ordered Ge₀.₅Si₂.₅N₄ (space group Pm), +2.25% shear strain between [010] and [001]; GFN1-xTB (tight binding); electron effective mass: 0.89 electron masses
ordered CoGe₀.₂₅Si₀.₇₅ (space group R3), +1% uniaxial strain along [1-100]; GFN1-xTB (tight binding); volume: 11.6 Å³ per atom
Ag2PbGeTe4 (space group Ama2), -0.8% biaxial strain in the (001) plane; r2SCAN meta-GGA; volume: 31.5 Å³ per atom
Cd7 S1 Se2 Te4 (space group Cm), +1.6% biaxial strain in the (001) plane; Stillinger-Weber (force field); energy relative to the unstrained cell: 3.638 meV/atom; mean in-plane stress, positive in tension: 1.178 GPa
Cr2 Fe1 Se4 (space group C2/m), -1.5% biaxial strain in the (010) plane; DFT-LDA; volume: 14.7 Å³ per atom
Cd3 O10 Se3 (space group P2₁), -3% biaxial strain in the (010) plane; DFT (PBEsol); longest distance from O to its first shell of neighbours: 1.763 Å; strain normal to the (010) plane: 2.356 %
ilmenite-type MgSnO₃ (space group R3̄); DFT-LDA; calculated smallest direct gap: 2.733 eV
Co1 Ni3 Si8 (space group Pm3̄m), +1% biaxial strain in the (001) plane; r2SCAN meta-GGA; volume: 12.9 Å³ per atom